Calculated properties

formula; system; theory; remark; defect level (+2/0) measured from the valence band edge of monoclinic ZrO2 [eV]
O_i near the m-ZrO2(001)/a-SiO2 interface; 3.6 Å into the monoclinic ZrO2 from interface 1, bonded to 1 O + 3 Zr at charge +2, bonded to 3 Zr at charge -2; DFT (r2SCAN); "one site in one model; the defect moves or rebonds away from this site; its depth differs with its charge; the same calculation in HSE06 missed its lab check"; 0.72